Simulation summary

Ca3Pd2Sn7 (space group #65) by DFT (r2SCAN) → atomic volume 25.6 A^3/atom